Simulation summary

One impact of a neutral 25 eV Ar atom on Si(100)-(2×1), with one H on each dimer atom, after adding 2.5 HCl per nm² (incident along the normal, on a line that passes 0.89 Å from H 0.8 Å below the top and 0.40 Å from Si 2.1 Å below the top, slab at 0 K) was studied in PBEsol molecular dynamics (remark: not checked against measurements; one trajectory, not a mean), where its post-relaxation number of broken bonds between the remaining slab atoms equals 4 and its number of bonds newly made in the slab between the atoms left, after relaxation equals 8.
One impact of a neutral 25 eV H atom on free monolayer of h-BN (incident along the normal, aimed at a point 0.1 Å from the highest B atom, on a line that passes 0.10 Å from B at the top and 1.38 Å from N at the top, slab at 0 K) was studied in r2SCAN molecular dynamics (remark: not checked against measurements; one trajectory, not a mean), where its number of slab bonds that remain broken equals 0.00.
One impact of a neutral 25 eV He atom on pristine W(100) (normal incidence, impact line 1.81 Å from one top W atom and 1.89 Å from another top W atom, slab at 0 K) was studied in r2SCAN molecular dynamics (remark: not checked against measurements; one trajectory, not a mean), where its post-relaxation number of broken bonds between the remaining slab atoms equals 6 and its number of bonds newly made in the slab between the atoms left, after relaxation equals 1.
One impact of a neutral 25 eV Ar atom on β-Si$_3$N$_4$(0001) with 6.0 F per nm² alongside 6.0 NH per nm² (perpendicular incidence, path 0.15 Å from H lying 0.7 Å above the top and 0.52 Å from N lying 0.2 Å below the top, slab temperature 0 K) was studied in PBEsol molecular dynamics (remark: not checked against measurements; one trajectory, not a mean), where its number of slab bonds that remain broken equals 0.00.
One impact of a neutral 25 eV Ar atom on hydroxylated m-HfO$_2$(-111) (terminal OH 2.3 nm⁻², bridging OH 2.3 nm⁻²) (perpendicular incidence, path 0.89 Å from one O lying 1.8 Å below the top and 1.97 Å from a second O lying 1.3 Å below the top, slab temperature 0 K) was studied in r2SCAN molecular dynamics (remark: not checked against measurements; one trajectory, not a mean), where its post-relaxation number of broken bonds between the remaining slab atoms equals 0.00 and its number of bonds newly made in the slab between the atoms left, after relaxation equals 1.